Calculated properties

## HgIr₃La₂ [R3̄m, no. 166]
HSE12s results
calculated band gap: 0.0 eV

## Ga₃Pt₂FeU₃ [P6̄, no. 174]
DFT-PBEsol results
remark: doubtful
calculated band gap: 0.0 eV